Simulation summary

## Ac2PdHg (Amm2)
DFT-r2SCAN results
formation enthalpy: -0.7 eV/atom

## Tm5As2S4 (P2/m)
DFT-r2SCAN results
remark: 4f moments left out
magnetic moment per atom: 0.0 Bohr magnetons per atom

## NiGa2 (Cmcm)
DFT-r2SCAN results
volume: 15 Å3/atom

## ScReC2 (P63/mmc)
DFT-r2SCAN results
majority-minus-minority spin polarisation of the current: 0.00 %
smallest principal plasma frequency: 0.28 eV
maximum plasma frequency over all directions: 2.38 eV
ρ × λ: 75.1 10⁻¹⁶ Ω m²
(ρλ)_min (best transport axis): 50.4 10⁻¹⁶ Ω m²
RMS Fermi velocity vF,rms: 5.33 10⁵ m/s

## Ba2PbTiO6 (P63/mmc)
DFT-r2SCAN results
formation enthalpy: -2.6 eV/atom

## stannite-type Cu2CdSiTe4, temperature: 900, bands: hse06, carriers: electrons, doping: 19
strained cells' levels (r2SCAN, without spin-orbit coupling) results
deformation potential constant E1 for electrons: 5.0 eV

## Pd7Ga2O10 (P2/m)
DFT-r2SCAN results
crystallographic density Dx: 7.62 g/cm3
energy above the lowest-energy combination of other phases: 36 meV/atom
cohesive energy per atom: 4.23 eV/atom
DOS at the Fermi level: 0.14 per eV per atom

## HgGa2Se2 (P-6m2)
evGW0 results
calculated Eg: 2.5 eV

## RbCaI3 (Pnma)
r2SCAN+rVV10 results
volume: 41 Å3/atom

## ZnAl3ZrN5 (R3m), gap: HSE06, wavelength: 589, thickness: 500
an independent-particle absorption spectrum (r2SCAN, shifted to HSE06's gap) results
calculated offset of the absorption edge above Eg: 0.74 eV
refractive index at a wavelength of 589 nm: 2.40
Δn(589 nm): 0.038

## LaCu2O4 (C2/m), temperature: 300
Boltzmann equation in the hybrid HSE06 results
remark: without scattering by spins, k-mesh untested
mean phonon thermal conductivity at 300 K from Boltzmann transport with the HSE06 hybrid functional: 8.44 W/(m·K)
HSE06 Boltzmann-transport lattice thermal conductivity κl along the poorest-conducting direction at 300 K: 5.04 W/(m·K)
max-to-min anisotropy ratio of the phonon thermal conductivity at 300 K from HSE06 BTE calculations: 3.02

## Li3MgBiSe (R3m)
r2SCAN+rVV10 results
crystallographic density Dx: 4.16 g/cm3
energy above the lowest-energy combination of other phases: 52 meV/atom
cohesive energy per atom: 2.91 eV/atom